DFT results

- AgAlS2 [P3m1], +1% uniaxial strain along [1-100]: AM05 (remark: doubtful) orientationally averaged effective hole mass (harmonic average) 0.709 m_e
- Al4P3As [Amm2]: DFT-LDA softest optical mode frequency at q = 0 (negative if unstable) 82.42 cm⁻¹
- trigonal GaAlSb2 [#156], +1.5% [1-100] uniaxial strain, lateral dimensions fixed: PET-OMat-S+D3(BJ) (machine-learned potential) softest optical mode frequency at q = 0 (negative if unstable) 42.12 cm⁻¹
- monoclinic Ni5Ge3 [#15], +2% [001] uniaxial strain, lateral dimensions fixed: DFT (PBEsol) ⟨d_NN⟩ 2.364 Å, minimum first-shell coordination distance d_min of Ni 2.334 Å, d_max from Ni to its first coordination shell 2.850 Å